First-principles data

According to HSEsol, ordered Zr0.5Ti0.5SiO4 in I-4m2 has a formation energy referenced to the I41/amd phases of ZrSiO4 and TiSiO4 of 25.24 meV per atom.